Task: estimate the PW91 result for the (0001) surface plane of hcp metallic silver (4.8-Å-thick slab) (remark: doubtful).
Answer: N(E) within ~0.2 eV of E_F 0.288 states/eV per atom

Task: estimate the rVV10 result for WReS3Te (P21/m).
Answer: mean atomic volume 20.6 Å³/atom

Q: What does PBE+D3(BJ) give for NiClBr (R3m)?
A: The unit-cell edge length a is 3.550 angstrom, the length of lattice vector c is 17.59 angstrom, the crystallographic density D_x is 4.515 g cm⁻³, the average nearest-neighbor distance is 2.444 angstrom and the average spacing between adjacent layers is 5.864 angstrom.

Q: What does r²SCAN give for the (111) surface plane of cubic titanium(II) hydride (17.9-Å-thick slab)?
A: The N(E) within ~0.2 eV of E_F is 0.615 states/eV per atom.

Task: estimate the RPBE result for the (001) surface of rutile HfO2 (P42/mnm) (9.6 Å film).
Answer: ionization energy 5.62 eV

Task: estimate the RPBE result for the (001) surface plane of α-PbO2-type germanium oxide (4.8-Å-thick slab).
Answer: ionization energy 8.15 eV

Q: What does PET-OMat-S (machine-learned potential) give for Bi substituting for Cd in CdHgTe2 (P-4m2) (1 in 8)?
A: The substitutional energy is 1.13 eV.

Q: What does GGA-PBEsol give for Ge substituting for In (Ge(In)) in CuAu-type InGaAs2 (on 1 of 8 sublattice sites)?
A: The unit-cell edge length a is 4.148 angstrom, the length of lattice vector c is 5.900 angstrom, the average bond length at the dopant site (4 nearest neighbors) is 2.512 angstrom and the relative change in volume per atom is -0.402 %.